DFT results

We ran transition-state theory on rev-vdW-DF2//r2SCAN+rVV10 on the reaction O-MoCl4* + Si2H6 → O-MoHCl3* + SiH2(SiH3)Cl (ligand swap with a co-reactant; following O-H* + MoCl5 → O-MoCl4* + HCl; the grafted Mo is bonded to one O of the surface) on α-cristobalite SiO2(101) with 4.9 single silanols per nm² (1.63 nm² cell) (remark: not checked against measurements) and found that its log10 of the rate constant of crossing the barrier in s⁻¹ (from the adsorbed state, 300 °C) is 5.2 and its log10 of the rate constant of crossing the barrier in s⁻¹ (from the adsorbed state, 400 °C) is 6.1.